formula; symmetry; case; theory; remark; result; observed
orthorhombic CaHfO3; Pnma; -; the study of doping limits (r2SCAN, against HSE06's band edges); -; "p-type doping limit above the valence-band top 1.48 eV; n-type doping limit below the conduction-band bottom 0.50 eV"; -
InY3; P63/mmc, no. 194; -; r2SCAN+rVV10, for its lowest face; -; "surface energy 1.13 J/m²; work function 3.39 eV"; -
CuU8Sb8Te7; I4mm, no. 107; -; r2SCAN+rVV10; -; net magnetic moment 0.9 μB per atom; -
CuGdO3; R-3c, no. 167; -; r2SCAN+U; -; formation energy -2.2 eV per atom; -
BiCsS2; R-3m, no. 166; -; r2SCAN+rVV10; -; calculated band gap 1.6 eV; BiCsS2 (γ): band gap 1.1 eV
Dion–Jacobson phase Nb3Sr2CsO10; -; -; r2SCAN; -; "density 5.17 g/cm³; energy above competing phases -13 meV/atom; cohesive energy 6.32 eV/atom"; -
In2Te5O13; P-1, no. 2; -; r2SCAN+rVV10; -; "shear modulus 32 GPa; Young's modulus 80 GPa"; -
Y7AlCr8Te8O48; P-1; (01-1-2) surface; r2SCAN+U; may be polar; surface energy 1.2 J/m²; -